Computed values

compound & case & functional & remark & Rh-C distance in the transition state (breaking bond) [Å] & magnitude of the transition state's imaginary frequency (rigid slab) [cm-1] & net Bader charge on the adsorbate in the transition state [e] & zero-point correction to the forward barrier [eV] \\
\hline
surface reaction RhCl(CO)$_2$(ads) → RhCl(CO)(ads) + CO(ads) on NH-covered Rh(111) (4.0 NH per nm²) & in-plane cell area 1.01 nm² & rev-vdW-DF2 & the barrier may be too high, as the path starts above the reactants' lowest state; the layer rearranges into a higher form than its reference, and a lower one may exist; the saddle is mainly another motion than the bond's breaking & 2.12 & 21 & -0.74 & -0.03 \\